DFT results

Compound; Case; Theory; Remark; Conduction band minimum below the vacuum level [eV]
InGa2TeSe2; sheet, +3% uniaxial strain in its plane, at right angles to a shortest lattice vector; SCAN; doubtful; 4.1